First-principles data

| formula | system | theory | remark | result |
|---|---|---|---|---|
| a free-standing (100) film of 6 cation layers cut from monoclinic (P21/c) ZrO2 | with 1 NH3 taken up on each face per 28 Å² cell | HSE06 on r2SCAN+rVV10 geometries | not checked against measurements; sensitive to the arrangement of H; the k-mesh can miss a band edge | mean electron affinity χ of the two faces, referenced to the bulk conduction band minimum 1.33 eV |
| a free-standing (101) film of 8 cation layers cut from polar orthorhombic (Pca21) HfO2 | polar axis c, 1×2 cell, with 3 × (OH⁻ added on the positive face and H⁺ added on the negative face) per 73 Å² cell | r2SCAN+rVV10 | not checked against measurements; sensitive to the arrangement of H; the k-mesh can miss a band edge | electron affinity χ of the positively poled surface, referenced to the bulk conduction band minimum 1.71 eV; electron affinity χ of the negatively poled surface, referenced to the bulk conduction band minimum 0.88 eV |